We ran r²SCAN+rVV10 on rev-vdW-DF2 geometries on an ordered monolayer of the amine C8H19N (R-NH2 → RNH2*, R = octyl) on clean hexagonal La2O3(0001) (2.99 × 10¹⁴ molecules/cm², 2 per cell) (remark: not checked against measurements) and found that its average reaction energy per adsorbate (uncoated surface and gas as reference, negative = favourable) is -1.32 eV.
When an ordered monolayer of the aminosilane C16H37NSi (O-H* + R-SiMe2(NMe2) → O-SiMe2R* + HNMe2, R = dodecyl) on Si(111), with one OH on each top Si atom (3.13 × 10¹⁴ molecules/cm², 2 per cell) is calculated with BEEF-vdW on rev-vdW-DF2 geometries (remark: not checked against measurements; includes a rearrangement of the surface), the average reaction energy per adsorbate (uncoated surface and gas as reference, negative = favourable) is -0.90 eV.